First-principles data

compound & case & functional & remark & mean NN distance dNN of Si [Å] & deviation of the silicon position from the ideal site [Å] & average distance from the original host atom to its nearest neighbors before substitution [Å] \\
\hline
BAs (F-43m) with a substitutional silicon concentration of 2.3×10²¹ cm⁻³ (6.25% of the boron sublattice) & neutral dopants in a periodic supercell, lattice constants fixed at the undoped r2SCAN values, -43m site symmetry & r2SCAN meta-GGA & not checked against measurements & 2.276 & 0.00 & 2.072 \\